Q: What does HSE06 on r2SCAN geometries give for an In atom (neighbours O at 2.05, 2.08, 2.16, 2.19 and 2.29 Å; nearest metal In at 3.14 Å; 4.93 Å from the defect) at an O vacancy (charge +1; the missing O was bonded to 1 In, 1 Ga and 2 Zn; nearest metals Ga at 1.8 Å, Zn at 1.9 Å, In at 2.5 Å, Zn at 2.8 Å and Ga at 3.6 Å) in amorphous InGaZnO4 generated with a cooling rate of 3 K/ps (remark: a learned potential made the glass; it may ionize in a larger cell; this form is never the stable one in HSE06)?
A: The atomic s spin population ρs in the PAW sphere is 0.006 electrons, the p spin population ρp inside the atom's PAW sphere is 0.003 electrons and the local d spin magnetization in the PAW sphere is 0.000 electrons.

Task: estimate the LAK on r2SCAN geometries result for a Ga atom (neighbours O at 1.78, 1.84 and 1.88 Å; nearest metal Ga at 2.61 Å; 2.3 Å from the defect) at an O vacancy holding one H (charge 0; as H on metal; the missing O was bonded to 3 Ga; nearest metals Ga at 1.8 Å, Ga at 1.9 Å, Ga at 2.3 Å, Zn at 3.1 Å and Zn at 3.2 Å) in non-crystalline Ga-Zn oxide of metal composition Ga:Zn = 1:1 (remark: a learned potential made the glass; this form is never the stable one in HSE06).
Answer: atomic s spin population ρs in the PAW sphere 0.035 electrons, p spin population ρp inside the atom's PAW sphere 0.069 electrons and local d spin magnetization in the PAW sphere 0.021 electrons